| Crystal | Symmetry | Case | Method | Remark | Result |
|---|---|---|---|---|---|
| VSe | P63/mmc | -2% uniaxial strain along [0001] | r²SCAN-L | not the ground state | N(E) within ~0.2 eV of E$_{F}$ 0.372 states/eV per atom; average Fermi velocity 3.618 10⁵ m/s; spin polarization ratio near the Fermi energy 0.40 %; maximum atom-resolved spin moment 2.419 Bohr magnetons |
| K$_{3}$Na$_{3}$H$_{4}$F$_{2}$ | Cm, #8 | - | GGA-PBEsol | - | effective mass of electrons 0.62 m0 |
| HZO | Pc, #7 | ε$_{biax}$ = +1% in the (001) plane, all other strains zero | HSE06 hybrid DFT | - | calculated bandgap 5.50 eV |
| CoNi2In2 | P3m1 | - | optPBE-vdW | - | mean atomic volume 16.2 A^3/atom |